Simulation summary

Ba2SrFeSn2O9 (space group P3m1); HISS; volume: 13 Å³ per atom
BaAg2ZnF8 (barium silver zinc fluoride) (space group P-1), neutral vacant silver site, 36 atoms per supercell, pure elements as reference; HSE06 hybrid DFT (remark: doubtful: it includes the strain energy of another functional's geometry); formation energy: 1.5 eV
zinc-blende indium phosphide (space group F-43m), rhenium substitutional on indium, substituted fraction x = 1/16; WC (remark: doubtful: it includes the strain energy of another functional's geometry); substitution energy: 2.1 eV
Sr2Zn4Ga3Ge (space group C222); r2SCAN meta-GGA; lattice constant a: 6.139 Å; lattice constant b: 6.141 Å; lattice constant c: 10.75 Å
Ru2Co2NiSi10 (space group C2/m), (100) surface, 9.1 Å film; r2SCAN meta-GGA; surface energy: 2.0 J/m²
MgSn4ZnO6 (space group Cm), sheet, 2 layers; rVV10; calculated smallest direct gap: 1.498 eV
12H-CdI2 (space group P-3m1), sheet, 3 layers; vdW-DF-cx; electron affinity: 4.1 eV
ScInCr2O8 (space group P-3m1); SCAN (remark: doubtful: it includes the strain energy of another functional's geometry); formation energy: -2.1 eV per atom
Hf4O (hafnium oxide) (space group Pm-3m), titanium substitutional on hafnium (14-fold site), substituted fraction x = 1/32; SevenNet-0 (machine-learned potential); substitution energy: -0.1 eV
intermetallic Zr5Ag (1 0 1) (space group P4/mmm), t_film = 12.2 Å; v2-sregTM; work function: 3.5 eV
BaMg2Zn2Ge2 (space group R-3m); DFT (PBEsol); formation energy: -0.3 eV per atom
intermetallic Hf5TaRu6 (space group Immm); HSE06 hybrid DFT; calculated band gap: 0.0 eV
AlBN2 (0 1 0) (space group Pc), t_film = 11.3 Å; HISS; calculated band gap: 4.7 eV
Bi2SbTe (10-10) (space group R-3m), t_film = 8.0 Å; DFT (PBEsol) (remark: doubtful); density of states within about 0.2 eV of the Fermi level: 0.489 states/eV per atom
SbTeSe (space group C2/m), C substituting for Sb, 1 in 12; r2SCAN meta-GGA; lattice constant a: 14.47 Å; lattice constant b: 4.180 Å; lattice constant c: 6.880 Å; mean distance from the doped site to its 6 nearest neighbours: 2.906 Å; change in volume per atom: -1.021 %
intermetallic Pt2NiZn (space group I4/mmm), gold substitutional on platinum, substituted fraction x = 1/16; DFT (PBEsol); substitution energy: 0.4 eV
Ta3TeSe5 (space group Cm); r2SCAN+D3(BJ); mean distance from Te to its 3 nearest neighbours: 2.857 Å; mean distance from Se to its 3 nearest neighbours: 2.592 Å
Hf2VC3 (hafnium vanadium carbide) (space group I4/mmm); r2SCAN meta-GGA; density of states within about 0.2 eV of the Fermi level: 0.356 states/eV per atom
ordered W0.5Mo0.5Ge2 (1 1 0) (space group P4/mmm), t_film = 4.7 Å; r2SCAN meta-GGA; mean distance to the nearest neighbour: 2.628 Å; distance between the film's outermost nuclei: 3.074 Å; shortest distance between two atoms: 2.619 Å
La5Si3O (space group Fmmm), gallium substitutional on silicon (9-fold site), substituted fraction x = 1/12; r2SCAN meta-GGA; substitution energy: 0.4 eV
UNi2Al3 (space group Cmmm); DFT (PBEsol); density of states within about 0.4 eV of the Fermi level: 1.158 states/eV per atom; largest spin moment on one atom: 1.599 μB
Hf3Ti2Pt3 (space group P63/mcm), neutral Pt vacancy, 32-atom cell; OFR2; density of states within about 0.4 eV of the Fermi level: 0.964 states/eV per atom
ordered ZnS0.75Te0.25 (space group Amm2), selenium substitutional on tellurium, substituted fraction x = 1/4; DFT (PBEsol); substitution energy: -1.0 eV
Ga3AlPSb3 (11-20) (space group P3m1), t_film = 8.4 Å; r2SCAN meta-GGA; electron affinity: 3.9 eV